First-principles data

Within GGA-PBEsol, orthorhombic Sc2In3AlN6 (Amm2) (-1.5% uniaxial strain along [010]) is found to have an E_strained − E_unstrained of 2.002 meV atom⁻¹ and a stress along the uniaxial loading direction (positive for tension) of -3.657 GPa.
Within MACE-MPA-0 (machine-learned potential), orthorhombic Nb3Co2Ni2Si5 (Pmm2) is found to have an average volume per atom of 14.8 Å³ per atom.